Calculated properties

Formula; Case; Theory; Remark; Result
amorphous Ga-Zn oxide (Ga:Zn = 5:1); "O atom (bonded to 3 Ga; 3.36 Å from the defect) at interstitial H (charge +1; as a hydroxyl; nearest metals Ga at 2.4 Å, Ga at 2.6 Å, Ga at 2.6 Å, Ga at 2.8 Å and Ga at 3.4 Å)"; r2SCAN; "such values missed their lab check; a learned potential made the glass; includes a lasting rearrangement of the glass"; "¹⁷O NMR quadrupolar coupling parameter C_Q 4.85 MHz; asymmetry η_Q of the quadrupole coupling tensor 0.53"
a-InGaZnO4 model prepared by cooling at 3 K/ps; "O atom (neighbours Zn at 1.91 Å (which has 4 O), Zn at 1.93 Å (5 O), In at 2.10 Å (5 O); 3.64 Å from the defect) at an O vacancy holding one H (charge +1; as H on metal; the missing O was bonded to 2 In, 1 Ga and 1 Zn; nearest metals In at 2.1 Å, Zn at 2.2 Å, Ga at 2.2 Å, In at 2.8 Å and Ga at 3.3 Å)"; HSE06 on r2SCAN geometries; "such values missed their lab check; a learned potential made the glass; includes a lasting rearrangement of the glass; the sign means little, as η is near 1"; "¹⁷O NMR quadrupolar coupling parameter C_Q 3.86 MHz; asymmetry η_Q of the quadrupole coupling tensor 0.95"
amorphous In-Ga-O with In:Ga = 1:1; O atom (bonded to 3 In at 2.09 to 2.13 Å), quenched structure 3, no defects; r2SCAN; "such values missed their lab check; a learned potential made the glass"; "¹⁷O NMR quadrupolar coupling parameter C_Q 4.19 MHz; asymmetry η_Q of the quadrupole coupling tensor 0.76"
amorphous phase of In-Ga-Zn-O with 3:1:2 cation stoichiometry; O atom (bonded to 2 In, 1 Ga and 1 Zn at 1.93 to 2.47 Å), quenched structure 4, no defects; r2SCAN with semicore states; "such values missed their lab check; a learned potential made the glass"; ¹⁷O NMR quadrupolar coupling parameter C_Q 1.86 MHz
amorphous In-Zn-O with In:Zn = 5:1; "O atom (bonded to 1 In and 2 Zn; 3.29 Å from the defect) at interstitial H (charge +1; as a hydroxyl; nearest metals Zn at 2.6 Å, In at 2.7 Å, Zn at 2.8 Å, In at 2.9 Å and In at 3.2 Å)"; LAK on r2SCAN geometries; "such values missed their lab check; a learned potential made the glass"; ¹⁷O NMR quadrupolar coupling parameter C_Q 4.90 MHz
amorphous In-Zn-O with In:Zn = 1:1; "O atom (bonded to 1 In and 3 Zn; 3.95 Å from the defect) at interstitial H (charge +1; as a hydroxyl; nearest metals Zn at 2.5 Å, In at 2.6 Å, In at 2.6 Å, Zn at 2.6 Å and Zn at 2.9 Å)"; HSE06 on r2SCAN geometries; "such values missed their lab check; a learned potential made the glass; includes a lasting rearrangement of the glass"; ¹⁷O NMR quadrupolar coupling parameter C_Q -1.65 MHz
amorphous phase of In-Ga-Zn-O with 1:2:1 cation stoichiometry; "O atom (bonded to 1 In, 1 Ga and 2 Zn; 3.17 Å from the defect) at an O vacancy holding one H (charge +1; as H on metal; the missing O was bonded to 1 In, 2 Ga and 1 Zn; nearest metals Zn at 1.9 Å, In at 2.0 Å, Ga at 2.4 Å, Ga at 2.9 Å and Ga at 3.2 Å)"; r2SCAN; "such values missed their lab check; a learned potential made the glass; includes a lasting rearrangement of the glass"; "¹⁷O NMR quadrupolar coupling parameter C_Q 2.49 MHz; asymmetry η_Q of the quadrupole coupling tensor 0.32"
amorphous phase of In-Ga-Zn-O with 1:1:2 cation stoichiometry; O atom (bonded to 1 In and 2 Ga at 1.87 to 2.03 Å), quenched structure 4, no defects; r2SCAN; "such values missed their lab check; a learned potential made the glass"; "¹⁷O NMR quadrupolar coupling parameter C_Q 5.55 MHz; asymmetry η_Q of the quadrupole coupling tensor 0.55"